Nb3C (space group Cmcm) | HSE | density of states within about 0.2 eV of the Fermi level: 0.354 states/eV per atom
Pb2NH (space group P-3m1) | vdW-DF2 | density of states within about 0.2 eV of the Fermi level: 0.202 states/eV per atom | mean Fermi velocity: 5.126 10⁵ m/s | shear modulus (Hill average): 9.18 GPa | Young's modulus (Hill average): 25.64 GPa | elastic constant C11: 68.84 GPa | elastic constant C12: 46.64 GPa
Ti3In (space group Pm-3m) | r²SCAN+rVV10 | density of states within about 0.2 eV of the Fermi level: 1.013 states/eV per atom
Pb4Ge3Sn (space group R3m) | vdW-DF3-opt1 | density of states within about 0.2 eV of the Fermi level: 0.197 states/eV per atom